First-principles data

Calculations on tetragonal scheelite VBiO₄ (space group No. 88) (ε_biax = +2% in the (001) plane) with DD-r2SCANH yield a calculated band gap of 3.54 eV.
With HSE, we obtain for AuBaH₃ (space group No. 160) a calculated band gap of 1.88 eV.
Calculations on PdInSb (space group Fmmm) (on the lattice of AgInSb) with DFT-LDA yield a calculated band gap of 0.00 eV.
Calculations on Rh₃Ru (space group No. 187) with HSE yield a calculated band gap of 0.00 eV.
Calculations on MAX-phase GaNb₂C (ε_biax = -1.5% in the (0001) plane) with HSE yield a calculated band gap of 0.00 eV.
With HSE, we obtain for Hg₂ZnPbS₄ (space group No. 121) a calculated band gap of 1.40 eV.
Calculations on RuV₂Ti (space group No. 216) (at 9 gigapascals) with MS2 yield a calculated band gap of 0.00 eV.
With DD-RSH-CAM+SOC, we obtain for BiF₃ (space group No. 63) a calculated band gap of 7.27 eV.
With HSE, we obtain for Zn2LaInSi (space group I4mm) (on the lattice of Mg2LaInSi) a calculated band gap of 0.00 eV.
With GW (G₀W₀@r2SCAN), we obtain for ordered SnSi₀.₅Ge₀.₅Se₃ (space group No. 4) a calculated band gap of 1.82 eV.
Calculations on MnFrBr₃ (space group No. 194) with r²SCAN (remark: not the ground state) yield a calculated band gap of 2.33 eV.
With HSE, we obtain for ZnNiY₂ (space group No. 225) a calculated band gap of 0.00 eV.
With HSE, we obtain for Pd₃ScAl₂ (space group No. 123) a calculated band gap of 0.00 eV.
With HSE, we obtain for AgSbSn (space group No. 38) a calculated band gap of 0.00 eV.
With M11, we obtain for AlBN2 (space group R3m) a calculated band gap of 9.69 eV.
Calculations on ordered Sr₀.₅Ca₀.₅SnTeS (space group No. 10) with GGA-PBEsol yield a calculated band gap of 0.83 eV.